Simulation summary

ωB97X-D3(BJ) predicts that gaseous HfCp(OMe)3⁺ (doublet, cation of: (cyclopentadienyl)trimethoxohafnium) has a smallest O-Hf-O angle of 108 degrees and a largest O-Hf-O angle of 111 degrees.